Relaxed structures from a DFT study of these cases:
- the reaction Cd* + F* + HI(g) → CdI* + HF(g) at a top Cd atom (originally bonded to 7 F) on CdF2(111)
- the reaction CdI* + F* → Cd vacancy + CdFI(g) at a top Cd atom (originally bonded to 7 F) on CdF2(111)
- the reaction Cd* + 2 F* → Cd vacancy + CdF2(g) at a top Cd atom (originally bonded to 7 F) on CdF2(111)
- the reaction Cd* + 2 F* + HI(g) → Cd vacancy + CdFI(g) + HF(g) at a top Cd atom (originally bonded to 7 F) on CdF2(111)
- the etch reaction CdF2(s) + HI(g) → CdFI(g) + HF(g) of bulk CdF2 (Fm-3m)
- the reaction Cd* + F* + SiI4(g) → CdI* + SiFI3(g) at a top Cd atom (originally bonded to 7 F) on CdF2(111)
- the reaction Cd* + 2 F* + SiI4(g) → Cd vacancy + CdFI(g) + SiFI3(g) at a top Cd atom (originally bonded to 7 F) on CdF2(111)
- a top Cd atom (originally bonded to 7 F) carrying 1 I (the surface has 1 F fewer) on CdF2(111)

They can include metastable forms and reference structures, such as a clean host or a free molecule. Learned potentials proposed many of the starting structures, and made any amorphous part.

A slab (Cd36F71I), relaxed in r2SCAN+rVV10 with the first 24 atoms held:
108
Lattice="13.1402 0 0 6.5701 11.3798 0 0 0 27.5" pbc="T T F"
F 0 -0.001 6.001
F 6.57 0 6.001
F 3.285 1.897 6.001
F 9.856 1.896 6
F 6.569 3.794 6.001
F 13.14 3.795 6.001
F 3.284 5.689 6.001
F 9.854 5.689 6.001
F 6.571 7.588 6.001
F 13.14 7.586 6.001
F 9.855 9.484 6
F 16.425 9.484 6.001
Cd 2.191 0 6.79
Cd 8.761 0 6.79
Cd 5.476 1.897 6.79
Cd 12.045 1.897 6.79
Cd 2.19 3.793 6.79
Cd 8.761 3.793 6.791
Cd 5.476 5.689 6.791
Cd 12.046 5.69 6.79
Cd 8.76 7.586 6.79
Cd 15.331 7.586 6.79
Cd 5.476 9.483 6.79
Cd 12.046 9.483 6.789
F 10.95 0.001 7.564
F 7.665 1.897 7.563
F 14.237 1.902 7.572
F 4.371 3.795 7.573
F 10.947 3.794 7.565
F 7.664 5.689 7.563
F 14.242 5.682 7.574
F 4.382 7.589 7.564
F 10.951 7.584 7.563
F 7.669 9.485 7.565
F 14.237 9.48 7.562
F 10.953 11.377 7.565
F 2.189 0.01 9.114
F 8.76 -0.001 9.111
F 5.469 1.903 9.112
F 12.051 1.901 9.114
F 2.189 3.793 9.143
F 8.746 3.791 9.117
F 5.469 5.685 9.113
F 12.055 5.685 9.114
F 8.76 7.584 9.112
F 15.329 7.578 9.114
F 5.482 9.493 9.113
F 12.053 9.472 9.113
Cd 10.952 0.004 9.885
Cd 1.098 1.904 9.914
Cd 7.659 1.896 9.887
Cd 4.37 3.794 9.913
Cd 10.945 3.792 9.884
Cd 7.659 5.69 9.887
Cd 14.241 5.682 9.914
Cd 4.382 7.592 9.884
Cd 10.954 7.582 9.885
Cd 7.67 9.488 9.886
Cd 14.237 9.478 9.885
Cd 10.953 11.376 9.884
F 6.566 0.001 10.656
F 13.146 0.016 10.679
F 3.298 1.877 10.695
F 9.858 1.901 10.658
F 6.549 3.794 10.682
F 13.117 3.791 10.696
F 3.299 5.709 10.694
F 9.86 5.685 10.655
F 6.564 7.586 10.655
F 13.149 7.57 10.68
F 9.858 9.488 10.654
F 16.427 9.479 10.654
F 1.118 1.931 12.249
F 7.673 1.894 12.196
F 10.915 3.794 12.223
F 7.673 5.697 12.195
F 14.257 5.65 12.247
F 4.4 7.619 12.222
F 10.942 7.593 12.195
F 7.666 9.476 12.194
F 14.234 9.495 12.195
F 10.966 11.348 12.222
F 17.511 11.372 12.196
F 4.334 3.795 12.252
Cd 13.141 0.005 12.993
Cd 3.335 1.809 13.025
Cd 9.83 1.889 12.991
Cd 6.562 3.794 12.994
Cd 13.04 3.794 13.025
Cd 9.829 5.699 12.989
Cd 3.337 5.78 13.026
Cd 6.59 7.607 12.988
Cd 13.143 7.582 12.992
Cd 9.861 9.459 12.991
Cd 16.43 9.509 12.989
Cd 13.158 11.363 12.991
F 8.759 0.003 13.789
F 5.534 1.872 13.773
F 11.992 1.858 13.769
F 8.736 3.796 13.778
F 5.534 5.72 13.771
F 11.994 5.733 13.768
F 8.761 7.588 13.787
F 15.324 7.653 13.77
F 5.487 9.504 13.781
F 12.059 9.463 13.781
F 8.754 11.314 13.771
I 15.327 3.796 14.875

A molecule (CdFI), relaxed in r2SCAN+rVV10:
3
CdFI
Cd 0.163 -0.073 -0.098
F 1.706 -0.771 -1.037
I -1.869 0.844 1.135
